high tridymite (SiO2), -1.6% biaxial strain in the (10-10) plane by BKS (force field) → strain energy E_s 6.562 meV atom⁻¹, mean in-plane stress σ_∥ (positive = tensile) -3.871 GPa
Hg2BiCl (R3m, no. 160) by r2SCAN+D4 → calculated energy band gap 0.00 eV
ordered Mo0.75W0.25Te2 (Imm2, no. 44) by rev-vdW-DF2 → mean atomic volume 25.4 Å³ per atom
CaHfO2S (P4/mmm) by WC (remark: doubtful) → hole effective mass m_h* harmonically averaged over directions 1.601 m_0
Cu2SnS3 (Cm), Cm order by HSE06 → calculated energy band gap 0.00 eV
Ti3Ir3Ge2Si (P3) by r2SCAN → density of states within about 0.2 eV of the Fermi energy 0.555 states/eV per atom
ordered Si0.5Ge2.5N4 (Pm, no. 6) by r2SCAN (remark: doubtful: it includes the strain energy of another functional's geometry) → E_f -0.35 eV per atom
GaAl2P2N (Imm2, no. 44) by PBE+D3(BJ) → calculated energy band gap 0.83 eV
Ti6Co3Al7 (Pmm2, no. 25) by r2SCAN → calculated energy band gap 0.00 eV
HfGe2SiO8 (Pm, no. 6) by vdW-DF2 → mean atomic volume 10.7 Å³ per atom
Y3Sc2BN6 (Cm, no. 8) by PBEsol (remark: doubtful) → m_e* 0.49 m_0
ordered Cd0.5Hg0.5S (P3m1, no. 156), +1.5% biaxial strain in the (0001) plane by Stillinger-Weber (force field) → lowest zone-centre optic mode frequency (negative when imaginary) 74.05 cm-1